With scalar-relativistic ωB97M-V, we obtain for an isolated pair of neutral He and Cd atoms (lowest electronic state found, head-on collision, by centre-of-mass energy) (remark: not checked against measurements) a minimum internuclear distance at a collision energy of 1000 eV of 0.2785 angstrom and a minimum internuclear distance at a collision energy of 3000 eV of 0.157 angstrom.
With HSE06 on r²SCAN geometries, we obtain for an O atom (bonded to 1 In, 1 Ga and 2 Zn; 3.24 Å from the defect) at interstitial H (charge +1; as a hydroxyl; nearest metals Zn at 2.5 Å, Ga at 2.7 Å, In at 2.8 Å, Zn at 2.9 Å and Zn at 3.0 Å) in amorphous InGaZnO4 of low density (5.53 g/cm³) (remark: such values missed their lab check; a learned potential made the glass) a nuclear quadrupole coupling constant C_Q of ¹⁷O of 3.13 MHz.